HSE06 run on half-Heusler SnPtTi (F-43m, no. 216) finished: calculated lowest direct bandgap = 2.21 eV
VASP (PBEsol with hybrid band edges) run on SnS, doped with 10^15 cm⁻³ Ag, grown at 700 °C with anion share 1 (remark: in holes, at the solubility limit) finished: doping limit in cm⁻³ (log10) = 20.00
VASP (PBEsol with hybrid band edges) run on crystal of GaSe grown at anion share 0.75 and a temperature of 900 °C, with cadmium doping of 10^18 per cm³ finished: log10 of the p-type carrier density in 1/cm³ = 16.09, acceptor ionization energy E_A = 0.177 eV, log10 of the solubility limit in cm⁻³ = 18.36, dopant supersaturation = -0.154 eV
r²SCAN run on Sc₂Ca₃O₆ (C2/m, no. 12) finished: calculated bandgap = 4.30 eV